We ran transition-state theory on r²SCAN+rVV10 on one CO2 molecule in borosilicate glass with an atomic ratio B:Si = 4:15 (modeled as Si₃₀B₈O₇₂) (remark: not checked against measurements; the glass is a bond-switching model; uncertain by an order of magnitude or more; a real film may be far more permeable) and found that its log10 permeability in mol/(m s Pa) at 200 °C (dilute-gas limit, median of 5 cells) is -24.1, its log10 permeability in mol/(m s Pa) at 400 °C (dilute-gas limit, median of 5 cells) is -21.7 and its log10 permeability in mol/(m s Pa) at 900 °C (dilute-gas limit, median of 5 cells) is -19.0.